First-principles data

We ran HISS + one-dimensional multiphonon theory with HSE06 coupling on Se on O's site in InGaZnO4 (P2/m) (with its cations ordered, on the O site with 1 Ga + 3 In neighbours at a mean 2.15 Å, net spin 1 μB at charge +3 and 0 μB at charge +2, in a metastable form at charge +2) (remark: it has rearranged away from the named sites; one charge is never the lowest (negative U); an unsure charge correction; one vibration describes it poorly; the repulsion is overstated; depends on where the coupling is taken; such values missed their lab check badly, and real capture can be far faster) and found that its hole capture cross section by direct multiphonon emission at 300 K for the defect in charge state +2 is 8e-23 cm².
When Si(nPr)Cl3 adsorbed on dried amorphous SiO2, with strained, exposed Si and 1.4 free OH per nm² (coverage 0.69 × 10¹⁴ cm⁻², molecular state) is calculated with RPBE-D3//r2SCAN+rVV10 (remark: the same calculation in r2SCAN+rVV10 missed its lab check; one small patch, and a learned potential made the glass; the surface is metastable, as it has a lower form; at best metastable, as a reacted form is lower in r2SCAN+rVV10), the adsorption energy, negative when adsorption is favourable is -0.74 eV.